Computed values

| crystal | symmetry | theory | atomic volume [Å³ per atom] |
|---|---|---|---|
| Be₂SiS₄ | Pmn2₁ | DFT-r2SCAN | 17 |
| SnP₂S₇ | C2 | r2SCAN+rVV10 | 26 |
| KTa₄O₉F₃ | P2₁3 | DFT-r2SCAN | 17 |
| K₂PdSe₂ | Immm | r2SCAN+rVV10 | 26 |
| PdMoO4 | P42/m | DFT-HSE06 | 25 |
| CsNa₂PS₄ | Pmn2₁ | r2SCAN+rVV10 | 26 |
| Li₂AgCd | Fm-3m | DFT-r2SCAN | 17 |
| CsScF3 | P63/mmc | r2SCAN+rVV10 | 18 |
| MgSiH6 | R-3 | DFT-r2SCAN | 9 |
| RbClF | I4/mmm | r2SCAN+rVV10 | 24 |
| K4Ga3AlSi4O16 | I-4 | DFT-PBEsol | 15 |
| Ra₂SmBiO₆ | Fm-3m | DFT-r2SCAN | 17 |